{"formula": "HfPtSe6Sn", "case": "Pb-on-Sn substitution (Pb_Sn) in a sheet, 1 of 4 replaced", "xc": "MS1", "ionisation energy [eV]": 5.94}
{"formula": "Mg2Zn3Se5", "sg": "I-4m2", "case": "(100) surface, 4.1 Å film", "xc": "DFT-PBEsol", "ionisation energy [eV]": 6.01}
{"formula": "MoSSe", "sg": "Pmma", "case": "free-standing 2D crystal, 2-layer-thick film", "xc": "r2SCAN+D3(BJ)", "ionisation energy [eV]": 5.43}
{"formula": "(11-20)-oriented Cs2F6Pt surface", "sg": "P-3m1", "case": "9.3 Å thick layer", "xc": "DFT-HSE06", "ionisation energy [eV]": 7.60}
{"formula": "(100)-oriented AlAs2B2P surface", "sg": "Imm2", "case": "7.0 Å thick layer", "xc": "SCAN", "ionisation energy [eV]": 5.66}
{"formula": "(10-10)-oriented F6MgPd surface", "sg": "R-3", "case": "4.3 Å thick layer", "xc": "DFT (LDA)", "ionisation energy [eV]": 8.55}
{"formula": "(101)-oriented Br4Cl2Rb2Te surface", "sg": "I4/m", "case": "12.2 Å thick layer", "xc": "HSEsol+SOC", "ionisation energy [eV]": 6.55}
{"formula": "(11-20)-oriented N4Zr3 surface", "sg": "R-3m", "case": "8.5 Å thick layer", "xc": "DFT-PBEsol", "ionisation energy [eV]": 3.37}
{"formula": "SrSbS2I", "sg": "P21/m", "case": "(010) surface, 15.7 Å film", "xc": "DFT-PBEsol", "ionisation energy [eV]": 5.23}
{"formula": "(110)-oriented Te4Tl4Zr surface", "sg": "C2/m", "case": "8.1 Å thick layer", "xc": "DFT (LDA)", "ionisation energy [eV]": 4.68}
{"formula": "(110)-oriented BiIn2Sb surface", "sg": "I-42d", "case": "7.0 Å thick layer", "xc": "DFT-r2SCAN", "ionisation energy [eV]": 4.55}
{"formula": "(100)-oriented Mo2RuTe4 surface", "sg": "P-1", "case": "13.8 Å thick layer", "xc": "DFT (LDA)", "ionisation energy [eV]": 4.82}